Computed values

Formula, Symmetry, Case, Functional, Result
YIrGe2 (yttrium iridium germanide), No. 71, positive charge carriers (holes), HSE06+SOC, "S (300 K, doping 1e+20 cm⁻³) -7 μV K⁻¹"
Na3GdF7 (sodium gadolinium fluoride), No. 1, -, r2SCAN, ΔEf -3.2 eV per atom
Sr3Ni2Rh7, R-3m, -, r2SCAN, average spin moment per Ni atom including induced moments 1.23 μB
Fr3BiF7, Cm, -, r2SCAN, energy above hull (E_hull) 38 meV/atom; density 6.26 g/cm^3; formation energy E_f calculated with spin–orbit coupling (SOC) -2.582 eV per atom
intermetallic V3MoRu2, No. 123, -, r²SCAN+SOC, magnetocrystalline anisotropy K 0.0097 MJ/m³; magnetocrystalline anisotropy (MCA) 0.0049 meV per magnetic atom
Fe3B (iron boride), No. 63, -, r²SCAN+SOC, local orbital moment on B for spin quantisation along the a axis -0.002 μB; orbital magnetic moment of boron with spins along c -0.002 μB
Ca2Pd2Cd, Immm, -, r2SCAN, first (lowest) plasmon energy 7.64 eV; hyperbolic window width 0.00 eV
MnAuTe2, P21/m, -, r²SCAN+rVV10, magnitude of CQ(Au) 450 MHz; highest nuclear quadrupole resonance frequency of gold 226 MHz
Ag2HgSnSeS3, No. 8, -, r²SCAN+rVV10, root-mean-square displacement of Ag along one axis at 298 K 0.259 angstrom; root-mean-square displacement of Hg along one axis at 298 K 0.204 angstrom; root-mean-square displacement of Sn along one axis at 298 K 0.123 angstrom; root-mean-square displacement of Se along one axis at 298 K 0.186 angstrom; root-mean-square displacement of S along one axis at 298 K 0.161 angstrom
LaTaN3 (lanthanum tantalum nitride), No. 8, -, r2SCAN, "La rms displacement from equilibrium along a, ⟨u_a²⟩^(1/2), at 298 K 0.066 angstrom; square root of the b-axis mean-square displacement of La at 298 K 0.066 angstrom; rms thermal displacement of La atoms parallel to c at 298 K 0.077 angstrom; Ta rms displacement from equilibrium along a, ⟨u_a²⟩^(1/2), at 298 K 0.060 angstrom; square root of the b-axis mean-square displacement of Ta at 298 K 0.052 angstrom; rms thermal displacement of Ta atoms parallel to c at 298 K 0.063 angstrom"
Sr2PtAgZn6, C2/m, -, r2SCAN, Ag quadrupolar asymmetry parameter ηQ 0.10
Mn2Co5SiB2, P4/mbm, -, r²SCAN+SOC, orbital magnetic moment of manganese with spins along c 0.012 μB; local orbital moment on Mn for spin quantisation along the a axis 0.015 μB